DFT results

tetragonal Mg2Fe5GeC2 in P4/mbm by DFT-PBE -> lattice constant a 8.900 angstrom, lattice parameter c 2.707 angstrom